AlGaN₂ (P3m1, no. 156) / PET-OMat-S+D3(BJ) (machine-learned potential) / G_VRH: 117.5 GPa / polycrystalline Young's modulus (Hill): 292.3 GPa / elastic modulus C11: 366.9 GPa / elastic modulus C12: 123.4 GPa / elastic modulus C13: 87.10 GPa / elastic modulus C33: 381.3 GPa
Al₂Mo₂Ti (P4/mbm, no. 127) / SevenNet-l3i5 (machine-learned potential) (remark: doubtful: it relaxed to a cell whose proportions differ from the given one's by over 8%) / G_VRH: 83.45 GPa / polycrystalline Young's modulus (Hill): 215.4 GPa / elastic modulus C11: 260.0 GPa / elastic modulus C12: 120.4 GPa / elastic modulus C13: 136.9 GPa / elastic modulus C33: 234.3 GPa
Co₂P₂Zr (P3̄m1, no. 164) / MACE-MPA-0 (machine-learned potential) / G_VRH: 74.31 GPa / polycrystalline Young's modulus (Hill): 191.6 GPa / elastic modulus C11: 227.6 GPa / elastic modulus C12: 112.6 GPa / elastic modulus C13: 103.9 GPa / elastic modulus C33: 270.2 GPa
Hf₄S₉SeSn (P3m1, no. 156) / SevenNet-l3i5+D3(BJ) (machine-learned potential) / G_VRH: 26.48 GPa / polycrystalline Young's modulus (Hill): 66.06 GPa / elastic modulus C11: 130.8 GPa / elastic modulus C12: 36.36 GPa / elastic modulus C13: 15.63 GPa / elastic modulus C33: 48.29 GPa
Pt₃Zr₅ (P4̄m2, no. 115) / PET-MAD-S 1.6 (machine-learned potential) / G_VRH: 34.07 GPa / polycrystalline Young's modulus (Hill): 94.01 GPa / elastic modulus C11: 185.0 GPa / elastic modulus C12: 91.97 GPa / elastic modulus C13: 96.45 GPa / elastic modulus C33: 241.6 GPa
Co₂Sn₃Y₃ (C2/m, no. 12) / MACE-MPA-0 (machine-learned potential) / G_VRH: 31.65 GPa / polycrystalline Young's modulus (Hill): 82.90 GPa / Hill-averaged Poisson ratio: 0.309 / polycrystalline longitudinal elastic wave velocity vl: 4.092 km s⁻¹ / shear sound speed (polycrystalline): 2.149 km s⁻¹ / elastic Debye temperature θD: 253.7 K
RbLiZnTe2 (I-4m2), on the lattice of KLiZnTe2 / LDA / G_VRH: 19.21 GPa / polycrystalline Young's modulus (Hill): 48.95 GPa / elastic modulus C11: 73.93 GPa / elastic modulus C12: 15.39 GPa / elastic modulus C13: 23.15 GPa
Li2ZnSiS2Te2 (C2) / GGA-PBEsol / G_VRH: 16.09 GPa / polycrystalline Young's modulus (Hill): 42.52 GPa / Hill-averaged Poisson ratio: 0.321 / polycrystalline longitudinal elastic wave velocity vl: 3.975 km s⁻¹ / shear sound speed (polycrystalline): 2.042 km s⁻¹
LiNbTe₂ (P6₃/mmc, no. 194) / PET-MAD-S 1.6 (machine-learned potential) / G_VRH: 35.14 GPa / polycrystalline Young's modulus (Hill): 85.84 GPa / elastic modulus C11: 110.8 GPa / elastic modulus C12: 29.08 GPa / elastic modulus C13: 28.80 GPa / elastic modulus C33: 74.88 GPa
Co₃Ni₂ (P3̄m1, no. 164) / EAM (force field) / G_VRH: 69.87 GPa / polycrystalline Young's modulus (Hill): 184.9 GPa / elastic modulus C11: 280.9 GPa / elastic modulus C12: 150.2 GPa / elastic modulus C13: 101.3 GPa / elastic modulus C33: 305.4 GPa
FeH₆Rb₃ (Fm3̄m, no. 225) / LDA / G_VRH: 16.86 GPa / polycrystalline Young's modulus (Hill): 41.93 GPa / elastic modulus C11: 58.48 GPa / elastic modulus C12: 11.58 GPa / elastic modulus C44: 13.49 GPa / highest spin moment of any atom: 1.026 μ_B
Ag₂PbSe₃ (Cmc2₁, no. 36) / MACE-MPA-0 (machine-learned potential) / G_VRH: 6.55 GPa / polycrystalline Young's modulus (Hill): 18.69 GPa / Hill-averaged Poisson ratio: 0.426 / polycrystalline longitudinal elastic wave velocity vl: 2.873 km s⁻¹ / shear sound speed (polycrystalline): 1.031 km s⁻¹ / elastic Debye temperature θD: 112.7 K